First-principles data

We ran CHGNet 0.3.0+D3(BJ) (machine-learned potential) on SbAlCl6 [C2/m] (-1% biaxial strain in the (010) plane) and found that its volume is 27.5 A^3/atom.

We ran r2SCAN on Ga2 Hf1 Pd9 [P4/mmm, no. 123] (keeping the HfPd$_{9}$Sn$_{2}$ lattice) and found that its density of states within about 0.4 eV of the Fermi energy is 0.619 states/eV per atom, its shear modulus (VRH average) is 43.95 GPa, its E$_{VRH}$ is 118.2 GPa, its C$_{11}$ is 168.2 GPa, its C$_{12}$ is 112.8 GPa and its C$_{13}$ is 109.1 GPa.